| compound | system | theory | remark | E_ads before reaction (negative = bound) [eV] |
|---|---|---|---|---|
| SiO₂(101) (α-cristobalite, 4.9 single silanols/nm²) | reaction O-SiH2I* + OH → O-SiHI* + H2O (hydrogen abstraction by a radical; following O-H* + SiH2I2 → O-SiH2I* + HI; the grafted Si is bonded to one O of the surface), A_cell = 1.63 nm² | RPBE//r2SCAN+rVV10 | not checked against measurements; no other adsorption site was searched | -0.20 |